Calculated properties

compound, space group, case, method, result
YLuAl2O6, P-3m1, -, r²SCAN, unit-cell parameter a 3.414 angstrom; c-axis lattice parameter 11.44 angstrom; mass per unit volume 5.954 g cm⁻³; mean nearest-neighbour (NN) spacing 1.927 angstrom; distance from aluminum to the closest atom in its first coordination shell 1.810 angstrom; longest Al bond length in the first coordination shell 1.971 angstrom
ordered In0.5Ga0.5S, P63mc, +3% biaxial strain parallel to (0001), r2SCAN+D3(BJ), unit-cell parameter a 3.823 angstrom; c-axis lattice parameter 15.70 angstrom; mass per unit volume 4.155 g cm⁻³; mean nearest-neighbour (NN) spacing 2.458 angstrom; distance from sulfur to the closest atom in its first coordination shell 2.406 angstrom; longest S bond length in the first coordination shell 2.509 angstrom
CaZn3O4, Amm2, -, GGA-PBE, unit-cell parameter a 3.408 angstrom; b 7.996 angstrom; c-axis lattice parameter 8.360 angstrom; mass per unit volume 4.377 g cm⁻³; mean nearest-neighbour (NN) spacing 2.011 angstrom
AlWMo, Imm2, under 16 GPa pressure, GGA-PBE, unit-cell parameter a 2.646 angstrom; b 4.183 angstrom; c-axis lattice parameter 7.993 angstrom; mass per unit volume 11.52 g cm⁻³; mean nearest-neighbour (NN) spacing 2.624 angstrom; distance from molybdenum to the closest atom in its first coordination shell 2.614 angstrom